Computed values

Compound	Space group	Method	DOS within ~0.2 eV of E_F [states/eV per atom]	Fermi velocity averaged over the Fermi surface [10⁵ m/s]
ordered In0.5Ga0.5P0.5Sb0.5	P3m1, no. 156	WC	0.171	3.451